Simulation summary

1. RbIO2F2 (rubidium difluoroiodate) (Pca21, no. 29), (100) facet, thickness t = 12.7 Å: r²SCAN ionization energy 6.5 eV
2. Cd3S2Se(010) surface (Cc, no. 9), thickness t = 10.9 Å: HSE06 ionization energy 6.4 eV
3. S2Se8Sn4Zr (Cm, no. 8), 2D sheet, 2 layers thick: rVV10 ionization energy 6.0 eV
4. In2STe2(100) surface (Imm2, no. 44), thickness t = 6.5 Å: r²SCAN ionization energy 5.8 eV
5. Mo5S7SeTe2 (Cm), sheet, 2 layers: HISS (remark: doubtful) ionization energy 5.9 eV
6. F6NaRb2Rh(110) surface (Fm-3m, no. 225), thickness t = 6.0 Å: HSE06 ionization energy 6.4 eV
7. GaInNSb(100) surface (Pmn21, no. 31), thickness t = 5.7 Å: r²SCAN ionization energy 5.2 eV
8. SiO2 (silicon dioxide) (R32, no. 155), (10-10) facet, thickness t = 4.6 Å: PBEsol ionization energy 7.2 eV; vs expt.: SiO2 (amorphous): ionisation energy 9.4 eV
9. Cl2Se2Th (C2/m, no. 12), 2D sheet, 2 layers thick: MGGAC ionization energy 6.5 eV
10. VOF3 (vanadium(V) oxyfluoride) (P21/c, no. 14), 2D sheet, 2 layers thick: r²SCAN ionization energy 10.3 eV
11. Cd2SnSiAs4 (I-4), (100) surface, 6.0 Å film: PBEsol ionization energy 4.7 eV
12. GeBiSbTe4 (C2/m), sheet, 1 layer: rev-vdW-DF2 ionization energy 5.2 eV
13. As (arsenic) (P-3m1, no. 164), 2D sheet, 1-layer: OFR2 ionization energy 5.5 eV
14. AuCuRb2Te2, (100) surface slab, ~8 Å thick, indexed on the ordered crystal's axes: PBEsol ionization energy 3.5 eV
15. AsGaIn2Sb2(100) surface (I-4m2, no. 119), thickness t = 11.0 Å: PBEsol ionization energy 4.5 eV
16. Au4Si, (110) surface slab, about 8 Å thick, with silver in place of the outermost gold: optB88-vdW ionization energy 4.3 eV
17. CsRb4I5 (R-3m), (11-20) surface, 5.2 Å film: r²SCAN ionization energy 5.6 eV
18. GaInO6W(100) surface (P-421m, no. 113), thickness t = 4.7 Å: PBEsol ionization energy 7.5 eV
19. GaIn2P2Sb(010) surface (Imm2, no. 44), thickness t = 18.8 Å: mBEEF ionization energy 5.0 eV
20. Ge2Sn(001) surface (I41/amd, no. 141), H-terminated 13.5 Å slab: HISS (remark: doubtful: this k-mesh is coarse for a metal) ionization energy 4.9 eV
21. RbH2OF (Pnma), (010) surface, 6.2 Å film: HSE06 ionization energy 7.7 eV
22. TlF (thallium(I) fluoride), (010) surface slab, about 9 Å thick, with potassium in place of the outermost thallium: HSEsol ionization energy 5.4 eV
23. Se8SnV2Zr (C2, no. 5), 2D sheet, 2 layers thick: r²SCAN ionization energy 5.9 eV
24. Hg2MgTe3(010) surface (Cc, no. 9), thickness t = 6.9 Å: MS-B86bl ionization energy 5.0 eV